Computed values

We ran PBEsol on an In2GaAl2As5(010) slab (space group Imm2) (4.1 Å film) and found that its computed band gap is 1.40 eV.
When a HfZn2Ga2(001) slab (space group Cmcm) (7.7 Å film) is calculated with PBEsol, the computed band gap is 0.00 eV.
When Sr4Hf2Ti2O11 (space group Pm) is calculated with PBEsol+DMFT, the computed band gap is 0.00 eV.
We ran HSE06 on an AuInSb(110) slab (space group F-43m) (11.8 Å film) and found that its computed band gap is 0.00 eV.